Simulation summary

Compound; System; Method; Remark; Smallest separation between an Cl atom of the molecule and an H atom of an inhibitor [Å]; Δz of the precursor's Hf from the undisturbed layer's top heavy atom, positive above it [Å]; Total Bader charge of the adsorbed molecule [e]
bare W(110); "HfCl4 adsorbed on a full inhibitor layer of pinacolborane (bound by HBpin → BC6H12O2* + ½ H2; 2.7 per nm²), 1.48 nm² cell"; r2SCAN+rVV10; it binds more strongly between the inhibitors; 2.93; 2.4; -0.08